LiNbO3-type FeInO₃ by r²SCAN+U → calculated density 6.40 g cm⁻³, ΔE vs. competing phases 35 meV/atom
Zr₃TaN₄ (#166) by DFT-r2SCAN → calculated density 9.10 g cm⁻³, ΔE vs. competing phases 98 meV/atom, cohesive energy of the solid 7.23 eV atom⁻¹, DOS at EF 0.34 per eV per atom
Na₆Fe₃(PO₄)₄ (#220) by r²SCAN+U → calculated density 2.88 g cm⁻³, ΔE vs. competing phases 24 meV/atom
Sc₂SnSe₄ (#62) by r²SCAN+rVV10 → calculated density 5.14 g cm⁻³, ΔE vs. competing phases 33 meV/atom, cohesive energy of the solid 4.76 eV atom⁻¹
Ga₄ON₃ (#215) by DFT-r2SCAN → calculated density 5.90 g cm⁻³, ΔE vs. competing phases 230 meV/atom, cohesive energy of the solid 4.27 eV atom⁻¹, DOS at EF 0.18 per eV per atom
CaP3NOF18 (P3) by r²SCAN+rVV10 → calculated density 2.67 g cm⁻³, ΔE vs. competing phases 13 meV/atom, cohesive energy of the solid 4.26 eV atom⁻¹
BaGeSi (P21/m) by DFT-r2SCAN → calculated density 4.38 g cm⁻³, ΔE vs. competing phases 1 meV/atom, cohesive energy of the solid 4.07 eV atom⁻¹
Zr3Nb2Si3O (P63/mcm) by DFT-r2SCAN → calculated density 6.56 g cm⁻³, ΔE vs. competing phases -7 meV/atom, DOS at EF 0.40 per eV per atom
Cu₃Hg₂Ga₃Ge₄Te₁₆ (#81) by DFT-r2SCAN → calculated density 5.93 g cm⁻³, ΔE vs. competing phases 24 meV/atom, cohesive energy of the solid 2.79 eV atom⁻¹
Ca₂Mg(CO₃)₃ (#5) by DFT-r2SCAN → calculated density 2.72 g cm⁻³, ΔE vs. competing phases 29 meV/atom, cohesive energy of the solid 5.95 eV atom⁻¹
PrB₂C₂ (#127) by DFT-r2SCAN → calculated density 5.48 g cm⁻³, ΔE vs. competing phases -97 meV/atom, DOS at EF 0.19 per eV per atom
NaInSb₂ (#113) by r²SCAN+rVV10 → calculated density 5.28 g cm⁻³, ΔE vs. competing phases 53 meV/atom, cohesive energy of the solid 2.60 eV atom⁻¹
Ga₃Al₃O₈ (#160) by DFT-r2SCAN → calculated density 4.53 g cm⁻³, cohesive energy of the solid 5.60 eV atom⁻¹
La6YCd (I-42m) by DFT-r2SCAN → calculated density 6.24 g cm⁻³, cohesive energy of the solid 3.66 eV atom⁻¹
TlYSe2 (R-3m) by r²SCAN+rVV10 → calculated density 6.54 g cm⁻³, ΔE vs. competing phases -58 meV/atom, cohesive energy of the solid 4.63 eV atom⁻¹ [lab value: TlYSe2 (monoclinic): density 6.34 g/cm³ (X-ray)]
La₃BiO₄ (#123) by DFT-r2SCAN → calculated density 6.41 g cm⁻³, ΔE vs. competing phases 124 meV/atom, cohesive energy of the solid 6.27 eV atom⁻¹, DOS at EF 0.30 per eV per atom
LiBeP (F-43m) by r²SCAN+rVV10 → calculated density 2.03 g cm⁻³, ΔE vs. competing phases 79 meV/atom, cohesive energy of the solid 3.60 eV atom⁻¹ [lab value: LiBeP (anti-PbFCl type, P4/nmm): density 1.98 g/cm³]
Na₂PO₃ (#12) by r²SCAN+rVV10 → calculated density 2.71 g cm⁻³, ΔE vs. competing phases 33 meV/atom, cohesive energy of the solid 4.70 eV atom⁻¹
Mg2HfIr2Ag (P-3m1) by DFT-r2SCAN → calculated density 12.09 g cm⁻³, ΔE vs. competing phases 76 meV/atom, cohesive energy of the solid 5.10 eV atom⁻¹, DOS at EF 0.43 per eV per atom
ZnAl2 (Cmcm) by optB86b-vdW → calculated density 4.10 g cm⁻³, ΔE vs. competing phases 43 meV/atom, DOS at EF 0.35 per eV per atom
LaPrGd₂Cu₂TiO₁₀ (#4) by r²SCAN+U → calculated density 7.23 g cm⁻³
Mo₂O₄(P₂O₇) (#7) by r²SCAN+U → calculated density 3.47 g cm⁻³, ΔE vs. competing phases 38 meV/atom
Bi₂CuO₄ (#130) by r²SCAN+U → calculated density 8.57 g cm⁻³, ΔE vs. competing phases -29 meV/atom [lab value: density 8.56 g/cm³]
PbHfCl₆ (#15) by r²SCAN+rVV10 → calculated density 4.58 g cm⁻³, ΔE vs. competing phases 26 meV/atom, cohesive energy of the solid 4.07 eV atom⁻¹
Cu2TiTa3O11 (Cc) by r²SCAN+U → calculated density 7.23 g cm⁻³, ΔE vs. competing phases 79 meV/atom
NaNbO₂ (#194) by DFT-r2SCAN → calculated density 5.65 g cm⁻³, ΔE vs. competing phases -90 meV/atom, cohesive energy of the solid 5.76 eV atom⁻¹
LiZr₄S₇ (#164) by r²SCAN+rVV10 → calculated density 4.10 g cm⁻³, ΔE vs. competing phases 68 meV/atom, cohesive energy of the solid 5.70 eV atom⁻¹, DOS at EF 0.37 per eV per atom
PaOs₃B (#221) by DFT-r2SCAN → calculated density 18.12 g cm⁻³, ΔE vs. competing phases 15 meV/atom, cohesive energy of the solid 7.79 eV atom⁻¹, DOS at EF 0.24 per eV per atom
LiMg₆InS₈ (#225) by DFT-r2SCAN → calculated density 3.06 g cm⁻³, ΔE vs. competing phases 15 meV/atom, cohesive energy of the solid 3.89 eV atom⁻¹
Ca4(O2)F6 (Cmmm) by r²SCAN+rVV10 → calculated density 3.20 g cm⁻³, ΔE vs. competing phases 94 meV/atom, cohesive energy of the solid 5.34 eV atom⁻¹
VRuRh₆Ir (#42) by DFT-r2SCAN → calculated density 13.00 g cm⁻³, ΔE vs. competing phases 35 meV/atom, cohesive energy of the solid 5.82 eV atom⁻¹, DOS at EF 0.94 per eV per atom
Ca₄LaBiTe₄ (#87) by DFT-r2SCAN → calculated density 5.03 g cm⁻³, ΔE vs. competing phases 36 meV/atom, cohesive energy of the solid 4.13 eV atom⁻¹